First-principles data

r²SCAN gives a Zn atom (neighbours O at 1.98, 1.98, 2.04, 2.08 and 2.43 Å; nearest metal Zn at 2.90 Å) in amorphous 5:1:6 indium-gallium-zinc oxide (pristine structure from quench run 4) (remark: not checked against measurements; a learned potential made the glass) a Zn 1s BE shift (initial state only) vs. mean Zn BE of the defect-free film of 0.11 eV. r2SCAN ΔSCF on r2SCAN+rVV10 geometries predicts that an O atom (in ClH2OSi; bonded to H and Si; accepting an H bond from O, donating an H bond to O) of the adsorbed product of the step O-SiHCl2* + H2O → O-SiHCl(OH)* + HCl (earlier: SiHCl3 binds at O-H and loses Cl as HCl) on OH-terminated α-cristobalite SiO2(101) bearing 4.9 single Si–OH groups per square nanometer (surface coverage 0.61 nm⁻²) (remark: its lab check passed, but had no case like this; the product may have lower forms) has an O 1s core-level binding energy (CLBE, from the surface's pre-adsorption vacuum level, aligned to one measured peak) of 538.46 eV, an O 1s binding energy shift relative to the substrate peak of 0.49 eV, an initial-state contribution to the O 1s core-level shift relative to the substrate peak of 0.12 eV and a final-state component of the O 1s CLS (referenced to the substrate line) of 0.37 eV. rev-vdW-DF2//r2SCAN+rVV10 gives the reaction [C5H13O2Si]* + HfCl4 → Cl* + [C5H13O2Si]HfCl3* at a full inhibitor layer of trimethoxy(propyl)silane (bound by Si(nPr)(OMe)3 + H* → SiC5H13O2* + CH4O; 2.3 per nm²), less one molecule per cell, on m-ZrO2(-111) hydroxylated with 4.5 bridging OH nm⁻² (1.33 nm² of surface per supercell) (remark: not checked against measurements; other bonds change too) a ΔE, separated reactants → adsorbed products of -0.68 eV. HSE06 on r2SCAN geometries gives an In atom (bonded to 5 O; 3.64 Å from the defect) at interstitial H (charge +1; as a hydroxyl; nearest metals In at 2.7 Å, In at 2.7 Å, In at 2.8 Å, In at 2.8 Å and In at 2.9 Å) in amorphous In-Ga-Zn oxide (In:Ga:Zn = 10:1:1) (remark: such values missed their lab check, which had only other elements; a learned potential made the glass) a ¹¹⁵In NQCC (C_Q) of 196 MHz. r2SCAN+rVV10//rev-vdW-DF2 predicts that loss of one F atom from adsorbed MoF5 to the surface, forming MoF4* and F*, on Si-terminated MoSi2(112) in the tetragonal phase (remark: the same calculation in rev-vdW-DF2 missed its lab check; further bonds break past the saddle) has an activation barrier relative to the adsorbed reactant of 0.27 eV and a transition-state energy relative to the gas-phase reactant of -3.14 eV. RPBE//rev-vdW-DF2 gives MoOCl4(a) → MoCl4(a) + O(a) on the Mo(110) surface with a preadsorbed hydrogen density of 5.3 atoms/nm² (slab area 1.12 × 10⁻¹⁴ cm² per cell) (remark: an adsorbed state may be short-lived; it may split as it lands; the saddle has no imaginary mode on a rigid slab; the top lies below the separated reactants or products) an activation barrier relative to the adsorbed reactant of -0.03 eV. r2SCAN+rVV10//rev-vdW-DF2 predicts that CO adsorbed on Al/Rh-terminated RhAl(110) (remark: the same calculation in rev-vdW-DF2 missed its lab check on binding energies) has a Gibbs free energy change on adsorption (harmonic) at 200 °C and 10 Pa of -0.91 eV, a Gibbs free energy change on adsorption (harmonic) at 300 °C and 10 Pa of -0.68 eV and a Gibbs free energy change on adsorption (harmonic) at 400 °C and 10 Pa of -0.46 eV. ωB97X-D3(BJ) predicts that gaseous Ti(NEtMe)4⁻ (doublet, anion of: tetrakis(ethylmethylamido)titanium) has a Ti Hirshfeld charge of 0.41 e, a Hirshfeld charge on each ethylmethylamido ligand of -0.35 e, a Hirshfeld spin population ρ_spin(Ti) of 0.88 and a Hirshfeld spin population on each ethylmethylamido ligand of 0.03. HISS gives the hydrogen-tin pair (H_i–Sn_Ge) in Ge (spin state with total moment 0 μB for defect charge +1 and 1 μB for defect charge 0, metastable form of the defect at charge 0) (remark: one charge is never the lowest (negative U); the pair isn't bound at some charges; this method missed its lab check) a trap level Et − Ev (+1/0) of 0.92 eV and a trap depth Ec − Et (+1/0) of 0.14 eV. r2SCAN-D4//ωB97X-D3(BJ) predicts that the gas-phase dissociative electron attachment e⁻ + BH2(NH3) → BH2⁻ + NH3 (remark: not checked against measurements; a ground state's spin is unsure) has a thermochemical threshold Eth(0 K) of 0.92 eV. a mean-field microkinetic model on rev-vdW-DF2 (worse than guessing on published processes) gives thermal ALD growth of RuSi by successive exposure of Ru/Si-terminated CsCl-type RuSi(110) to RuF5, SiHCl3 and finally H2 (doses: 10 Pa for 2 s then 100 Pa for 10 s then 100 Pa for 10 s, with 5 s purges) (remark: this model missed its lab check; some by-products' volatility is assumed; saturation is unsure, as dense layers rebuild the surface; by-products leave only because the model's crowding weakens their binding; self-limited growth; the amount may depend on the film's assumed reach) a net Ru growth per cycle at 400 °C of 9.2 atoms/nm² and a net Si growth per cycle at 400 °C of 10 atoms/nm². HSE06 on r2SCAN+rVV10 geometries gives Ti-site co-substituted α-PbO2-type TiO2 (1 Y + 1 V, 8-f.u. cell) (most stable of the configurations tested, unstressed, P1 space group) (remark: not checked against measurements; the α-PbO2-type cell is partly reconstructed; the α-PbO2-type cell's phonons weren't tested) a computed electronic band gap of 3.73 eV. r2SCAN+rVV10 gives free-standing TiO2 in the rutile structure (P42/mnm, (110) slab, thickness = 4 cation layers) (under +2% biaxial strain, clean surfaces) (remark: not checked against measurements) a surface energy (mean of both faces, relative to the equally strained crystal) of 0.84 J m-2 and an absolute electrostatic potential energy difference between the vacuum regions on either side of the slab of 0.00 eV. HSE06 on r2SCAN geometries predicts that an In atom (neighbours O at 2.12, 2.16, 2.17, 2.20 and 2.33 Å; H at 1.90 Å; nearest metal In at 3.21 Å; 1.9 Å from the defect) at an O vacancy holding two H (charge 0; as two H on metals; the missing O was bonded to 4 In; nearest metals In at 2.0 Å, In at 2.2 Å, In at 2.3 Å, In at 2.6 Å and In at 3.7 Å) in In2O3 in the amorphous state (remark: such values missed their lab check, which had only other elements; a learned potential made the glass) has a ¹¹⁵In NQCC (C_Q) of 146 MHz and an electric field gradient asymmetry parameter of 0.08. r2SCAN ΔSCF on HSE06 geometries predicts that a Hf atom (bonded to 7 O at 2.03 to 2.28 Å; 0.2 Å into the amorphous HfO2 from the interface) in a stack of amorphous HfO2 on an amorphous InGa3Zn2O8 substrate (remark: atoms' shifts narrowly missed their lab check; one small model of the interface; the frozen core made Hf's shifts 21% too large in test molecules) has a Hf 4f core-level shift with respect to the mean binding energy in the a-HfO2 interior of -0.45 eV. ωB97M-V//ωB97X-D3(BJ) predicts that gaseous VOCl2 (name: dichlorooxovanadium) has a V(3d) character of the attached electron's orbital at the anion's equilibrium geometry of 86 %, a Cl(3p) character of the attached electron's orbital at the anion's equilibrium geometry of 12 % and an RMS radius of the excess-electron orbital in the relaxed anion of 1.2 Å. r2SCAN+rVV10 gives α-PbO2-type TiO2 with 4 Ge for Ti in 8 formula units (one quasi-random cell, stress-free, space group P1) (remark: not checked against measurements; the α-PbO2-type cell's phonons weren't tested) an average Ti bond length of 1.942 Å, an effective CN of Ti atoms of 5.7, an average Ge bond length of 1.897 Å and an effective CN of Ge atoms of 5.9. transition-state theory on r2SCAN+rVV10 predicts that one H2 molecule in hydrogen-free a-SiOC containing 9 at.% carbon (Si42C10O64 cell) (at one supercell's bottleneck, ringed by 12 Si, 1 C and 11 O atoms and centred 2.84 Å from the nearest atom of the empty host, with a closest H–O contact of 2.49 Å) (remark: not checked against measurements; the glass is a bond-switching model; uncertain by an order of magnitude or more; a real film may be far more permeable) has a log_10 of the 25 °C dilute-gas permeability through that cell, expressed in mol s⁻¹ m⁻¹ Pa⁻¹ of -12.2, a log_10 of the 200 °C dilute-gas permeability through that cell, expressed in mol s⁻¹ m⁻¹ Pa⁻¹ of -12.2, a log_10 of the 400 °C dilute-gas permeability through that cell, expressed in mol s⁻¹ m⁻¹ Pa⁻¹ of -12.1 and a log_10 of the 900 °C dilute-gas permeability through that cell, expressed in mol s⁻¹ m⁻¹ Pa⁻¹ of -11.9. RPBE gives N at the [001] Σ13 (320) symmetric tilt grain boundary in fcc Cu (1 solute atom per 0.69 nm²) (remark: the same calculation in r2SCAN missed its lab check) a segregation energy from interstitial solution in bulk copper to the energetically most favourable site (negative if bound) of -0.60 eV. DD-r2SCAN predicts that a substitutional palladium dopant (Pd_Si) in Si (net magnetization 1 μB (q = +1), 0 μB (q = 0)) (remark: the spin is unsure) has a total mass-weighted distortion ΔQ (+1/0) of 2.64 amu^½ Å and a largest single-atom relaxation between charge states +1 and 0 of 0.16 Å. ωB97M-V/SMD//B3LYP-D4 with no outer waters predicts that aqueous [Ag(CN)(H2O)2] (distorted T-shaped, singlet, ligand bound by 1 C; ligand, in any protonation state: cyanide) has an IAO partial charge of Ag of 0.64 e, a CN ligand charge (IAO) of -0.75 e, an average net charge per water ligand from IAO population analysis of 0.05 e and an IAO charge on the most positive H of 0.434 e. r2SCAN+rVV10 gives the reaction GeH4(g) + H* → GeH3* + H2(g) (exchange with a surface group; the molecule's Ge atom gives one of its own H atoms to the leaving group, and takes the surface's) at a surface Ge atom next to Si on Si(001)-(2×1):H (slab model with a 2.36 nm² lateral cell) a new Ge-Ge bond length in the product of 2.41 Å and a new Ge-H bond length in the product of 1.53 Å. ωB97M-V//r2SCAN+rVV10 predicts that the reaction O-ZrCl3* + H2O → O-ZrCl2(OH)* + HCl (co-reactant's ligand exchange; following O-H* + ZrCl4 → O-ZrCl3* + HCl; the grafted Zr is bonded to one O and one OH of the surface) on amorphous InGaZnO4 with 6.9 OH per nm² (1.16 nm² cell) (remark: not checked against measurements; one patch of a glass that a learned potential made; the reference surface relaxed to a lower form) has an E_ads of the unreacted molecule (negative = bound) of -0.84 eV and a ΔE_rxn from the separated reactants to the separated products, at the most favourable site found of 0.36 eV. ωB97M-V with measured sublimation enthalpies and rev-vdW-DF2's formation energy of the solid gives the reaction Ti(N(CH3)2)4(g) + 3 SiH3Cl(g) → TiSi2(s) + SiHCl3(g) + 4 CH3NCH2(g) + 6 H2(g) (remark: this method missed its lab check) a 298 K reaction enthalpy of 3.19 eV. r2SCAN+rVV10 gives a RuAl/Hf0.5Zr0.5O2/RuAl capacitor (polar Pca2_1 (001) film, (110) electrodes, short-circuited) (4 cation planes thick, ordered alloy, CsCl-type RuAl strained to fit the film, abrupt single-domain model, polarization counted from cubic fluorite, at the interface that the polarization points toward) (remark: not checked against measurements; the film reconstructed here) a number of contacts per unit area between film Zr and electrode Ru atoms of 7.6 per nm², a minimum Zr(film)–Ru(electrode) interatomic distance d_min of 2.49 Å, an average contact length d_avg from zirconium in the film to ruthenium in the electrode of 3.02 Å, a number of contacts per unit area between film Hf and electrode Ru atoms of 7.6 per nm², a minimum Hf(film)–Ru(electrode) interatomic distance d_min of 2.59 Å and an average contact length d_avg from hafnium in the film to ruthenium in the electrode of 3.11 Å. CCSD(T)//ωB97X-D3(BJ) predicts that the gas-phase dissociative electron attachment e⁻ + SbCl2(SMe) → SbCl2 + SMe⁻ (remark: not checked against measurements) has a thermochemical threshold Eth(0 K) of 0.73 eV. RPBE//r2SCAN+rVV10 gives the reaction H* + H* → H2(g) (recombinative desorption) at neighbouring atoms of two dimers in one row (Ge-H and Ge-H) on H-terminated Ge(001)-(2×1) with a single Ga atom as the dimer partner of the first atom (no Ga–H bond, A = 2.56 nm²) (remark: r2SCAN+rVV10 missed its lab check on barriers) an activation energy Ea of 1.38 eV and an Ea,rev (from adsorbed products) of 0.43 eV. rev-vdW-DF2 predicts that an adsorbed layer of C2H5 on Al-terminated Al3Ta(110) (slab area 1.4 × 10⁻¹⁴ cm² per cell) (remark: not checked against measurements; may be far too high, as forms that rebuild the surface were set aside) has a mean formation energy per adsorbate at 8.6 per nm², against CH4(g) and H2(g) of 1.67 eV. PBEsol predicts that polar Pca2₁ ZrO2 containing La on 6.25% of cation sites together with compensating O-site vacancies on 1.56% of O sites (biaxially strained (0%) (111) film, one Zr30La2O63 special quasi-random supercell, monodomain state, direction 1 the long axis and direction 3 the polar axis, with P measured from fluorite) (remark: not checked against measurements) has an elastic modulus C11 of 331 GPa, an elastic modulus C22 of 344 GPa, an elastic modulus C33 of 344 GPa, an elastic modulus C23 of 120 GPa, an elastic modulus C13 of 108 GPa and an elastic modulus C12 of 133 GPa. PBE0-D3(BJ) predicts that the gas-phase reaction Ta(NEt)(OEt)3 → Ta(NEt)(OEt)2 + OEt has a Ta-L bond length in the reactant (L = leaving ligand, bound through O) of 1.898 Å, a Wiberg-Mayer bond order to the leaving group (total) of 0.92, a reciprocal of the compliance constant of the bond that breaks of 390 N/m, a QTAIM charge of the leaving ligand in the reactant of -0.62 e and a De to unrelaxed fragments of 496 kJ mol⁻¹. HSE06 ΔSCF predicts that an O atom (bonded to 2 Si at 1.60 to 1.62 Å with an angle of 143°; 3.8 Å from the defect's centre; 0.1 Å into the Si from the interface) at N on Si's site with added H (charge 0; 3.5 Å into the Si from the interface) in a stack of SiO2-on-silicon system with (001) substrate orientation (remark: atoms' shifts narrowly missed their lab check; one small model of the interface; includes this model's interface dipole) has an O 1s chemical shift from the average binding energy in the bulk-like region of the amorphous SiO2 in the absence of the defect of -1.03 eV. rev-vdW-DF2 predicts that cyclo[C(C(CH2)(CH3))CHCHC(CH3)CHCH] adsorbed on Ru(10-11) (remark: this method missed its lab check on binding energies) has a Gibbs free energy change on adsorption (harmonic) at 200 °C and 10 Pa of -2.66 eV, a Gibbs free energy change on adsorption (harmonic) at 300 °C and 10 Pa of -2.33 eV and a Gibbs free energy change on adsorption (harmonic) at 400 °C and 10 Pa of -2.00 eV.